Simulation summary

Ba7YbO2(O2)7 [Cm]
functional: PBE0
calculated band gap: 4.08 eV

thallium pyrovanadate [P-3m1, no. 164]
functional: HSE
calculated band gap: 3.25 eV